DFT results

| compound | space group | case | theory | remark | result |
|---|---|---|---|---|---|
| RhCaAsF | P4/nmm, tetragonal | neutral V<sub>As</sub>, 32-atom cell | r2SCAN+SOC | - | average DOS within approximately ±0.4 eV of the Fermi level 0.300 states/eV per atom |
| AgRbH<sub>2</sub>Br<sub>4</sub> | I222, orthorhombic | (010) surface, 4.0 Å film | DFT-HSE06 | - | geometric slab thickness excluding atomic radii 2.136 Å; minimum nearest-neighbour distance 1.705 Å |
| FeLaBa<sub>2</sub>O<sub>6</sub> | Fm-3m, cubic | - | DFT-r2SCAN | not the ground state | ΔE<sub>f</sub> -2.69 eV per atom |
| Ni<sub>2</sub>Nb<sub>2</sub>GeSi | P4mm, tetragonal | Ti<sub>Nb</sub> (next to 4 Ge, 4 Nb, 4 Ni and 1 Si), 1 in 8 | BEEF-vdW | - | average DOS within approximately ±0.4 eV of the Fermi level 0.739 states/eV per atom |
| CuCo<sub>6</sub> | C2/m, monoclinic | (001) surface, 22.0 Å film | DFT-r2SCAN | - | magnetization M 1.59 μB/atom |
| CdZn2Te3 | Cmc21 | (100) surface, 19.7 Å film | DFT-HSE06 | - | EA 3.48 eV |
| CuNiBa<sub>2</sub> | R3m, rhombohedral | - | MACE-MPA-0 (machine-learned potential) | - | wavenumber of the lowest-lying optical phonon at the Brillouin zone centre (negative if imaginary) 45.58 cm^-1 |
| Sn<sub>2</sub>ZrHf<sub>2</sub>S<sub>10</sub> | Cm, monoclinic | - | DFT (LDA) | - | calculated band-gap energy 0.26 eV |
| NbSeTe | R3m, rhombohedral | 2D form, 1 layer | r2SCAN+D3(BJ) | - | cleavage energy 0.48 J/m² |
| In<sub>3</sub>Ti<sub>2</sub> | P4/m, tetragonal | Ta<sub>Ti</sub>, 1 in 12 | WC | - | average DOS within approximately ±0.4 eV of the Fermi level 0.662 states/eV per atom |
| V5MnRu6 | Cmmm | - | DFT-r2SCAN | not the ground state | average DOS within approximately ±0.4 eV of the Fermi level 0.876 states/eV per atom; spin polarisation in the vicinity of the Fermi level 40.73 %; maximum site-projected spin moment 3.724 μ_B |
| LaRuFeP2 | I-4m2 | (100) surface, 3.9 Å film | MACE-MPA-0 (machine-learned potential) | - | surface energy per unit area 1.44 J/m² |